Computed values

When SrTb2Mg2 (space group I4/mmm) is calculated with PBE (remark: 4f moments left out), the magnetic moment is 0.0 μB per atom.
When Li$_3$Ni$_4$F$_{18}$ (space group P321) is calculated with r2SCAN+U, the magnetic moment is 0.1 μB per atom.
When NaHF$_2$ (space group R-3m) is calculated with HSE06, the magnetic moment is 0.0 μB per atom.
When CsKNiP2 (space group Cmcm) is calculated with r2SCAN, the magnetic moment is 0.0 μB per atom.
We ran r2SCAN+rVV10 on tetragonal F8 Sr2 U1 (space group I4/mmm, tetragonal) and found that its magnetic moment is 0.2 μB per atom.
We ran r2SCAN+U+rVV10 on RbCrF$_3$ (space group P3$_1$21) and found that its magnetic moment is 0.8 μB per atom.
We ran r2SCAN on In2PbP2 (space group P63/mmc) and found that its magnetic moment is 0.0 μB per atom.
We ran r2SCAN on Ba$_3$TaVO$_8$ (space group R3m) and found that its magnetic moment is 0.0 μB per atom.
When TlHgOF (space group P2$_1$/m) is calculated with r2SCAN+rVV10, the magnetic moment is 0.0 μB per atom.
We ran r2SCAN+rVV10 on ordered MoSe$_{0.5}$S$_{1.5}$ (space group P2$_1$/m) and found that its magnetic moment is 0.0 μB per atom.
When BaSiN2 (space group C2/c) is calculated with HSE06, the magnetic moment is 0.0 μB per atom.
We ran r2SCAN on Cr$_2$IrB$_2$ (space group Pnnm) and found that its magnetic moment is 0.0 μB per atom.
We ran r2SCAN+rVV10 on Cs$_7$Pb$_2$Bi$_3$Sb$_6$ (space group R3m) and found that its magnetic moment is 0.0 μB per atom.
We ran r2SCAN on GdPt5B2 (space group Cmc21) (remark: the magnetic order is undecided) and found that its magnetic moment is 0.0 μB per atom.
We ran PBE on orthorhombic Ca$_2$Sn and found that its magnetic moment is 0.0 μB per atom.
We ran PBE on Ta$_2$Nb$_3$Si$_3$B (space group P6$_3$/mcm) and found that its magnetic moment is 0.0 μB per atom.
When Ta$_4$Os$_4$Rh (space group P4/mmm) is calculated with PBE, the magnetic moment is 0.0 μB per atom.
We ran r2SCAN+U on Sr2CoTiO6 (space group Fm-3m) and found that its magnetic moment is 0.0 μB per atom.
We ran r2SCAN on LiMoP2O7 (space group C2) and found that its magnetic moment is 0.0 μB per atom.
When Sr$_2$LaVO$_6$ (space group Cmc2$_1$) is calculated with r2SCAN, the magnetic moment is 0.0 μB per atom.
We ran r2SCAN on EuPdAl$_4$ (space group Cmcm) and found that its magnetic moment is 0.0 μB per atom.
We ran PBEsol on RbTl$_4$S$_3$ (space group I422) and found that its magnetic moment is 0.0 μB per atom.
When (H2S2)(Br2) (space group P-1) is calculated with r2SCAN+D4, the magnetic moment is 0.0 μB per atom.
When MgAl$_2$TiO$_6$ (space group R3) is calculated with r2SCAN, the magnetic moment is 0.0 μB per atom.
We ran r2SCAN on La$_2$OS$_2$ (space group P2$_1$/c) and found that its magnetic moment is 0.0 μB per atom.
We ran PBE on Rb2Se (space group P63mc) and found that its magnetic moment is 0.0 μB per atom.
We ran r2SCAN+U on K$_2$MgCrF$_6$ (space group I4/mmm) (remark: the magnetic order is undecided) and found that its magnetic moment is 0.4 μB per atom.
We ran r2SCAN on V$_6$PdSi (space group Pm-3) and found that its magnetic moment is 0.3 μB per atom.
We ran r2SCAN on PbBiVO$_5$ (space group C2/m) and found that its magnetic moment is 0.0 μB per atom.
We ran r2SCAN on rhombohedral K2LiAlF6 (space group R-3m) and found that its magnetic moment is 0.0 μB per atom.
We ran r2SCAN on CsRbZrF$_6$ (space group F-43m) and found that its magnetic moment is 0.0 μB per atom.
When AgIO3 (space group I4/m) is calculated with r2SCAN, the magnetic moment is 0.0 μB per atom.